DFT results

We ran r²SCAN+rVV10//rev-vdW-DF2 on CH3CHNCH3 adspecies on the Al termination of Ni2Al3(10-11) (remark: the same calculation in rev-vdW-DF2 missed its lab check) and found that its energy of adsorption (negative = exothermic) is -2.42 eV and its formation energy w.r.t. CH4(g) + NH3(g) + H2(g) is 1.48 eV.